Simulation summary

rev-vdW-DF2 gives BH$_3$* on Ir(111) a closest B(ads)–Ir(surf) contact of 2.12 Å, a closest H(ads)–Ir(surf) contact of 1.81 Å and a longest intra-adsorbate B-H bond length of 1.35 Å.